Simulation summary

Compound	Space group	System	Functional	Remark	Fermi contact hyperfine coupling of ¹²⁵Te [MHz]	Anisotropic ¹²⁵Te hyperfine constant b (A∥ = a + 2b) [MHz]
diamond cubic Si	Fd-3m	Ga on Si's site next to Te on Si's site, charge 0, spin 1/2, about C3v symmetry, nucleus: Te with 3 Si at 2.61 to 2.62 Å and 1 Ga at 2.72 Å, part of the defect, 2.61 Å from the atom with the most spin	DFT-HSE06	the cell is far too small for this state; sensitive to the k-mesh; the isotropic part lacks core polarization; in a test radical the isotropic part was over 25% off the all-electron value	-2310	-29.1